DFT results

Task: estimate the HSE06 result for HfAuCuIn in No. 216 (same cell size and shape as HfPdCuIn).
Answer: mean density of states in a window of roughly ±0.2 eV centred on E_F 0.274 states/eV per atom and mean Fermi velocity ⟨v_F⟩ 8.538 10⁵ m/s

Q: What does r2SCAN give for MgLaAgAu in R3m?
A: The mean density of states in a window of roughly ±0.2 eV centred on E_F is 0.661 states/eV per atom, the mean Fermi velocity ⟨v_F⟩ is 5.246 10⁵ m/s, the direction-averaged Drude plasma frequency is 5.020 eV, the free-carrier plasma energy in the ab plane is 5.553 eV, the bare c-axis plasma frequency ω_p,c is 3.730 eV and the product of resistivity and electron mean free path, averaged over directions is 12.13 10⁻¹⁶ Ω m².